Calculated properties

| compound | space group | system | functional | remark | result |
|---|---|---|---|---|---|
| amorphous In-Ga-Zn oxide (In:Ga:Zn = 2:2:1) | - | Ga atom (bonded to 4 O; 2.42 Å from the defect) at interstitial H (charge +1; as a hydroxyl; nearest metals Ga at 2.4 Å, Ga at 2.4 Å, In at 2.9 Å, In at 3.1 Å and Ga at 3.1 Å) | r2SCAN | not checked against measurements; a learned potential made the glass; without the cell's charged background, about 0.2 eV higher per unit of positive charge; with the core hole its sign may differ | initial-state gallium 1s core-electron binding energy minus its mean value in the film without defects 0.42 eV; Ga 1s BE shift (initial state only, same atom, defective minus pristine) 0.38 eV |
| H-covered Si(111) (one H on each first-layer Si) after incorporating 2.6 HF units per nm² of surface | - | recoil ejection of SiF3 from the surface, kick along the outward normal to the group SiF3 as a whole, which has 1 Si-Si bond to the surface and whose Si lies 0.65 Å below the highest atom, 1.15 nm² cell at 0 K, one trajectory after a recoil of 5.535 eV | r2SCAN molecular dynamics | - | largest substrate-atom displacement u_max at the instant the emitted SiF3 gets clear 2.00 Å |
| reaction TiCl4(g) + 3/2 [AlCl3]2(g) + 13/2 H2(g) → Al3Ti(s) + 13 HCl(g) | - | - | RPBE//rev-vdW-DF2 | this method missed its lab check, putting depositions too far uphill | reaction energy (electronic) 13.15 eV; reaction Gibbs energy at 200 °C with all gaseous species at partial pressures of 1 bar 10.32 eV; reaction Gibbs energy at 300 °C with all gaseous species at partial pressures of 1 bar 9.74 eV; reaction Gibbs energy at 400 °C with all gaseous species at partial pressures of 1 bar 9.16 eV |
| gas-phase reaction SiCl3CH2CHCH2 → CH2CHCH2Cl + SiCl2 | - | - | rev-vdW-DF2//PBE0-D3(BJ) | the same calculation in ωB97M-V missed its lab check on main-group barriers; the saddle lies below the separated products | enthalpy of activation at 298 K for a single step 276.2 kJ mol⁻¹ |
| 4H-SiC (P63mc) doped with phosphorus to 1.0×10²¹ cm⁻³ (2.08% of the carbon sites) | - | periodic array of neutral dopants, site beside 4 Si (hexagonal), at the undoped r2SCAN lattice, site symmetry 3m, no spin-orbit coupling | HSE06 on r2SCAN geometries | not checked against measurements; another form is close in energy, and other methods may prefer it | ΔE of the lowest split CBM level (doped minus undoped) -0.323 eV; CB-edge spectral weight in the lowest split level 27 %; ΔE of the second-lowest split CBM level (doped minus undoped) -0.045 eV; spectral weight of the first excited sublevel of the split conduction band minimum (CBM) 73 % |
| wurtzite GaN | P63mc | interstitial N, charge +1, spin 1, about Cs symmetry, nucleus: N with 1 N at 1.26 Å and 2 Ga at 1.96 Å, part of the defect and with the most spin, mean of 2 alike | r2SCAN on HSE06 geometries | - | e²Qq/h (¹⁴N) 0.72 MHz; Voronoi spin population of the atom 0.788 electrons |
| a Si dangling bond (backed by two Si and one O) near the interface of HfO2/SiO2 on Si(001) (model 2) | - | 0.5 Å into the Si from interface 1, the upper (001) face of Si against SiO2, total charge +1, reaction: Si-H + H on an anion → bare Si + H2 | HSE06 | one path at one site in one model; the reactants have a lower arrangement; this method missed its lab check | ΔE_IS relative to a lone neutral dangling bond, H2 gas and a hole at E_v of Si -0.45 eV |
| amorphous In-Ga-Zn-O (In:Ga:Zn = 1:1:4) | - | O atom (neighbours Ga at 1.86 Å (which has 4 O), Ga at 1.87 Å (4 O), Zn at 1.89 Å (4 O)), defect-free, quenched sample 3, 1 eV broadening, energy scale calibrated to ZnO's measured peak | r2SCAN with half a core hole | such values missed their lab check; a learned potential made the glass | onset energy of the oxygen K-edge NEXAFS spectrum at the 0.25 Mb level 533.16 eV; intensity-weighted mean energy of the O K-edge absorption (528–548 eV) 539.21 eV; O K-edge XANES peak energy (peak 1 of 2) 537.2 eV; O K-edge photoabsorption peak location (no. 2 of 2) 545.7 eV |